r2SCAN+rVV10 predicts that neutral Cu_{i} in chromium sesquioxide (Cr2O3) in R-3c, No. 167 (supercell size: 40 atoms, chemical potential limit: Cr-rich) (remark: doubtful: it includes the strain energy of another functional's geometry) has an energy of formation of 5.09 eV.
r2SCAN predicts that neutral V_{N} (next to 1 B) in AlBN2 in P3m1, No. 156 (-1% biaxial (0001) strain, 36-atom supercell, elemental reference states) (remark: doubtful: it includes the strain energy of another functional's geometry) has an energy of formation of 4.76 eV.